DFT results

beta-Ga<sub>2</sub>O<sub>3</sub> [C2/m, #12], H–O complex (H<sub>i</sub>–O<sub>i</sub>), defect charge -1, near-Cs geometry, strictly C1 by HSE06 at r²SCAN's lattice => bond length H-O (at the defect) 0.990 Å, distance H···O (to the nearest acceptor that the defect's H faces) 1.339 Å
alpha-Al2O3 [R-3c], Y on Al's site next to interstitial H, charge +1, C1 symmetry by DFT-r2SCAN => bond length H-O (at the defect) 0.990 Å, distance H···O (to the nearest acceptor that the defect's H faces) 1.731 Å, net spin moment 0 μB
B1 MgO, vacancy–H complex (V<sub>Mg</sub>–H<sub>i</sub>), q = -1, C_4v by HSE06 at r²SCAN's lattice => bond length H-O (at the defect) 0.978 Å, distance H···O (to the nearest acceptor that the defect's H faces) 2.442 Å
monoclinic ZrO<sub>2</sub>, Cl–H complex (Cl<sub>O</sub>–H<sub>i</sub>), charge state +2, 3-fold coordinated O site, C1 symmetry by RPBE at r²SCAN's lattice => bond length H-O (at the defect) 0.980 Å, distance H···O (to the nearest acceptor that the defect's H faces) 1.985 Å
m-HfO<sub>2</sub>, Si–H complex (Si<sub>Hf</sub>–H<sub>i</sub>), defect charge +1, C1 point symmetry by RPBE at r²SCAN's lattice => bond length H-O (at the defect) 0.993 Å, distance H···O (to the nearest acceptor that the defect's H faces) 1.703 Å, mean distance from Si to 3 O neighbours (for the defect's Si) 1.655 Å
ZnGaInO<sub>4</sub> [P2/m, #10], vacancy–H complex (V<sub>Ga</sub>–H<sub>i</sub>), row-ordered Ga/Zn, charge state -2, Cs symmetry by PBEsol at r²SCAN's lattice => bond length H-O (at the defect) 1.003 Å, distance H···O (to the nearest acceptor that the defect's H faces) 1.981 Å
α-quartz SiO<sub>2</sub> [P3<sub>2</sub>21, #154], Ge–H complex (Ge<sub>Si</sub>–H<sub>i</sub>), defect charge +1, C1 point symmetry by HSE06 at r²SCAN's lattice => bond length H-O (at the defect, 72-site cell, one k-point) 0.984 Å, distance H···O (to the nearest acceptor that the defect's H faces, 72-site cell, one k-point) 2.132 Å
wurtzite ZnO [P6<sub>3</sub>mc, #186], vacancy–H complex (V<sub>Zn</sub>–H<sub>i</sub>), Cs geometry, charge q = -1 by RPBE at r²SCAN's lattice (remark: further local modes may be missing) => bond length H-O (at the defect) 0.991 Å, distance H···O (to the nearest acceptor that the defect's H faces) 2.31 Å